With MACE-MPA-0 (machine-learned potential), we obtain for Cu$_2$MgSn (space group P6$_3$/mmc) a shear modulus (Hill average) of 20.69 GPa, a Young's modulus (Hill average) of 56.56 GPa, an elastic constant C11 of 102.3 GPa, an elastic constant C12 of 68.37 GPa, an elastic constant C13 of 34.97 GPa and an elastic constant C33 of 155.5 GPa.
With r²SCAN, we obtain for α-cesium tin bromide a volume of 39.4 Å³ per atom.
With PBE+D3(BJ), we obtain for a two-dimensional structure of zirconium disulfide (ZrS$_2$) (two layers, turned 180°, S over a deeper S) a binding energy of the two layers of 0.364 J/m².
With vdW-DF-cx, we obtain for ZrCl4 (space group P2/c) (remark: doubtful) a mean electron mass of 3.11 electron masses.
Calculations on Pd2Ni2SeSTe2 (space group P3m1) (1 + 1 superlattice) with GGA-PBE yield a volume of 18.3 Å³ per atom.
With MACE-MPA-0 (machine-learned potential), we obtain for MnFeCoNi2 (space group Pm) (1 + 1 superlattice) an energy of formation of 0.01 eV per atom.
Calculations on HfZrC2 (space group C2/m) with PET-OMAD-S (machine-learned potential) yield an energy of formation of -0.97 eV per atom.
With PBE+D3(BJ), we obtain for a two-dimensional structure of gallium selenide (GaSe) an electron affinity of 3.79 eV.
With GFN1-xTB (tight binding), we obtain for Se$_4$TiZr (space group P$\bar{3}$m1) (2 + 2 superlattice) (remark: doubtful: it relaxed to a cell whose proportions differ from the given one's by over 8%) a density of states within about 0.4 eV of the Fermi level of 0.851 states/eV per atom.
With r²SCAN, we obtain for Nb$_2$Si$_4$TiZr (space group Pmmm) (1 + 1 superlattice) a density of states within about 0.4 eV of the Fermi level of 0.447 states/eV per atom.
With GGA-PBE, we obtain for Ti2Pt2SiGe (space group P-4m2) (2 + 2 superlattice) (remark: doubtful) a mean electron mass of 0.54 electron masses.
Calculations on B$_4$CoFeNi$_2$ (space group Pmm2) (1 + 1 superlattice) with GGA-PBE yield a net moment of 0.14 μB per atom.
Calculations on KLaTiRuO6 (space group P4mm) (1 + 1 superlattice) with GGA-PBEsol yield a density of 5.948 g/cm³, a mean distance to the nearest neighbour of 2.067 Å, a lattice constant a of 3.867 Å, a lattice constant c of 7.897 Å, a mean distance from Ru to its 6 nearest neighbours of 1.957 Å and a mean distance from Ti to its 6 nearest neighbours of 1.956 Å.
Calculations on a sheet of GeSe with HSE06@PBE (remark: doubtful) yield an electron affinity of 3.51 eV.
Calculations on a sheet of MoSSe (two layers, parallel, S over Se) with HSEsol (remark: doubtful) yield an ionization potential of 5.11 eV.
With GGA-PBE, we obtain for Hg$_4$SSe$_2$Te (space group P3m1) (1 + 1 superlattice) an energy of formation of -0.15 eV per atom.
With GGA-PBEsol, we obtain for InSe$_2$Ta (space group P$\bar{6}$m2) a density of states within about 0.4 eV of the Fermi level of 0.393 states/eV per atom.
Calculations on a two-dimensional structure of indium monoselenide (InSe) (two layers, turned 180°, Se over Se) with PBE+D3(BJ) yield a theoretical smallest direct gap of 1.312 eV.
Calculations on CuFe$_2$NiPt$_4$ (space group P4/mmm) (1 + 1 superlattice) with RPBE (remark: not the ground state) yield a density of states within about 0.4 eV of the Fermi level of 0.829 states/eV per atom, a spin polarisation near the Fermi level of -51.95 % and a largest spin moment on one atom of 3.168 μB.
With PBE+D3(BJ), we obtain for a two-dimensional structure of tin disulfide (SnS$_2$) (two layers, parallel, S over Sn) an electron affinity of 5.38 eV.
Calculations on CHf$_3$N (space group R$\bar{3}$) with PET-OMat-S (machine-learned potential) yield an energy of formation of -1.11 eV per atom.
Calculations on AgAu (space group P3m1) (2 + 2 superlattice) with EAM (force field) yield a volume of 17.0 Å³ per atom.
With optB86b-vdW, we obtain for PdPtSi$_2$ (space group Pmc2$_1$) (remark: doubtful: it includes the strain energy of another functional's geometry) an energy of formation of -0.59 eV per atom.
Calculations on GeHfO$_8$SiZr (space group P2) (2 + 2 superlattice) with GGA-PBEsol (remark: doubtful) yield a mean electron mass of 2.38 electron masses.